RaThBr$_{6}$ (C2/c) by r2SCAN+rVV10 => theoretical least direct gap 4.28 eV
CuMnBr$_{4}$ (I$\bar{4}$) by DFT-HSE06 => theoretical least direct gap 2.08 eV, density 3.54 g/cm³
RuP$_{3}$ (P$\bar{1}$) by DFT-HSE06 => theoretical least direct gap 2.09 eV
TlBa$_{2}$TaO$_{6}$ (Fm$\bar{3}$m) by DFT-r2SCAN => theoretical least direct gap 3.10 eV
Li18Ge4O17 (I-4) by DFT-HSE06 => theoretical least direct gap 6.05 eV
KBiP2Se6 (P21) by DFT-PBE => theoretical least direct gap 1.89 eV
rhombohedral SbI3 (R-3) by DFT-HSE06 => theoretical least direct gap 2.58 eV; vs experiment: band gap 2.3 eV
Cs$_{2}$CuPaS$_{4}$ (Fddd) by DFT-HSE06 => theoretical least direct gap 2.36 eV